First-principles data

Nb₄NiInC₂ in P-6m2, No. 187 | MACE-MPA-0 (machine-learned potential) | E_form: -0.37 eV/atom